Calculated properties

tetragonal V3Si (trivanadium silicide) in I-4, no. 82, using the Nb3Si cell parameters
functional: r²SCAN
mean distance to the closest neighbouring atom: 2.578 Å
mean first-shell distance at the V site: 2.896 Å

orthorhombic Sm2Cu2In in Cmmm, no. 65, using the Sm2Ni2In cell parameters
functional: GGA-PBEsol
mean distance to the closest neighbouring atom: 2.675 Å
average of the 2 shortest interatomic distances from the Cu site: 2.402 Å

PdAg2Cu3Sn6 in P3m1, +2% uniaxial strain along [0001], other dimensions held
functional: r²SCAN
mean distance to the closest neighbouring atom: 2.685 Å
shortest Pd–neighbor distance in the first coordination shell: 2.671 Å
longest Pd bond length in the first coordination shell: 2.882 Å

rhombohedral Ba2IrNiZn6 in R-3m, no. 166, uniaxial strain ∥ [1-100]: +2%, transverse dimensions constant
functional: r²SCAN
mean distance to the closest neighbouring atom: 2.578 Å
shortest Ni–neighbor distance in the first coordination shell: 2.359 Å
longest Ni bond length in the first coordination shell: 2.384 Å

monoclinic NbAl6 in C2/m, no. 12, uniaxial strain ∥ [001]: +1.6%, transverse dimensions constant
functional: r²SCAN
mean distance to the closest neighbouring atom: 2.779 Å
shortest Nb–neighbor distance in the first coordination shell: 2.823 Å
longest Nb bond length in the first coordination shell: 2.876 Å

UCoSb in F-43m
functional: GGA-PBEsol
mean distance to the closest neighbouring atom: 2.699 Å
lattice parameter along the a axis: 6.233 Å
average of the 8 shortest interatomic distances from the Co site: 2.699 Å

monoclinic TiPt2S2Se4 in Cm, no. 8, under +1.5% shear between [100] and [010]
functional: HSE06+D3
mean distance to the closest neighbouring atom: 2.418 Å
shortest S–neighbor distance in the first coordination shell: 2.315 Å
longest S bond length in the first coordination shell: 2.465 Å

UNi2P2 in I4/mmm, +2.25% uniaxial strain along [110], other dimensions held
functional: GGA-PBEsol
mean distance to the closest neighbouring atom: 2.387 Å
shortest P–neighbor distance in the first coordination shell: 2.263 Å
longest P bond length in the first coordination shell: 2.394 Å